Calculated properties

r²SCAN gives Y4Ge2N [I4/mmm] an occupation n_2p per N atom of 4.1 and a barycentre of the filled part of the N 2p band referenced to the Fermi energy of -4.17 eV.

r²SCAN gives Hf2Fe5AlB2 [P4/mbm] an occupation n_2p per B atom of 2.7 and a barycentre of the filled part of the B 2p band referenced to the Fermi energy of -4.07 eV.

r²SCAN predicts that CaAg2Zn [Cmcm] has an occupation n_4d per Ag atom of 9.9, a barycentre of the filled part of the Ag 4d band referenced to the Fermi energy of -5.08 eV, an occupation n_3d per Zn atom of 10 and a barycentre of the filled part of the Zn 3d band referenced to the Fermi energy of -7.59 eV.

r²SCAN predicts that K4PdO4 [I4/m] has an occupation n_3p per K atom of 5.9, a barycentre of the filled part of the K 3p band referenced to the Fermi energy of -13.18 eV, an occupation n_4d per Pd atom of 8.0, a barycentre of the filled part of the Pd 4d band referenced to the Fermi energy of -3.96 eV, an occupation n_2p per O atom of 5.0 and a barycentre of the filled part of the O 2p band referenced to the Fermi energy of -2.06 eV.

r²SCAN+rVV10 predicts that EuGdAgTe3 [P2_1/m] has an occupation n_4f per Gd atom of 7.1, a barycentre of the filled part of the Gd 4f band referenced to the Fermi energy of -6.13 eV, an occupation n_5s per Te atom of 1.7, a barycentre of the filled part of the Te 5s band referenced to the Fermi energy of -11.54 eV, an occupation n_5p per Te atom of 4.6 and a barycentre of the filled part of the Te 5p band referenced to the Fermi energy of -3.01 eV.

r²SCAN gives FePd6Bi [P4/mmm] an occupation n_6p per Bi atom of 3.0 and a barycentre of the filled part of the Bi 6p band referenced to the Fermi energy of -4.55 eV.

r²SCAN predicts that LaCuAg2 [C2/c] has an occupation n_4d per Ag atom of 9.8 and a barycentre of the filled part of the Ag 4d band referenced to the Fermi energy of -5.09 eV.

r²SCAN predicts that CaAu2Al2 [I4/mmm] has an occupation n_5d per Au atom of 9.6, a barycentre of the filled part of the Au 5d band referenced to the Fermi energy of -5.52 eV, an occupation n_3p per Al atom of 2.5 and a barycentre of the filled part of the Al 3p band referenced to the Fermi energy of -3.61 eV.

r²SCAN gives LiLaOTe [P4/nmm] an occupation n_5s per Te atom of 1.7, a centroid of the occupied Te 5s PDOS (E_VBM = 0) of -10.00 eV, an occupation n_5p per Te atom of 5.0 and a centroid of the occupied Te 5p PDOS (E_VBM = 0) of -1.50 eV.

r²SCAN gives Zr2AuGa2 [P4/mbm] an occupation n_4d per Zr atom of 3.1, a barycentre of the filled part of the Zr 4d band referenced to the Fermi energy of -2.09 eV, an occupation n_5d per Au atom of 9.4, a barycentre of the filled part of the Au 5d band referenced to the Fermi energy of -5.44 eV, an occupation n_4s per Ga atom of 1.1 and a barycentre of the filled part of the Ga 4s band referenced to the Fermi energy of -7.31 eV.

r²SCAN gives anti-NiAs-type rhodium monoboride an occupation n_4d per Rh atom of 8.1, a barycentre of the filled part of the Rh 4d band referenced to the Fermi energy of -3.88 eV, an occupation n_2p per B atom of 2.3 and a barycentre of the filled part of the B 2p band referenced to the Fermi energy of -5.69 eV.

r²SCAN predicts that Y5PtS4 [I4/mmm] has an occupation n_4d per Y atom of 2.1, an occupation n_5d per Pt atom of 9.0, a barycentre of the filled part of the Pt 5d band referenced to the Fermi energy of -3.61 eV, an occupation n_3p per S atom of 4.7 and a barycentre of the filled part of the S 3p band referenced to the Fermi energy of -5.32 eV.

r²SCAN gives Gd2TeO6 [P2_12_12_1] an occupation n_5p per Te atom of 1.2, a centroid of the occupied Te 5p PDOS (E_VBM = 0) of -4.89 eV, an occupation n_2p per O atom of 4.9 and a centroid of the occupied O 2p PDOS (E_VBM = 0) of -1.90 eV.

r²SCAN+rVV10 predicts that TlCoUSe3 [Cmcm] has an occupation n_5f per U atom of 2.9, a centroid of the occupied U 5f PDOS (E_VBM = 0) of -0.60 eV, an occupation n_4p per Se atom of 4.5 and a centroid of the occupied Se 4p PDOS (E_VBM = 0) of -3.08 eV.

r²SCAN+rVV10 gives Rb2MnTe2 [Ibam] an occupation n_4p per Rb atom of 6.0, a centroid of the occupied Rb 4p PDOS (E_VBM = 0) of -11.07 eV, an occupation n_3d per Mn atom of 5.4, a centroid of the occupied Mn 3d PDOS (E_VBM = 0) of -2.54 eV, an occupation n_5s per Te atom of 1.8 and a centroid of the occupied Te 5s PDOS (E_VBM = 0) of -9.81 eV.

r²SCAN gives HfFeGe2 [Pbam] an occupation n_4p per Ge atom of 2.9 and a barycentre of the filled part of the Ge 4p band referenced to the Fermi energy of -3.87 eV.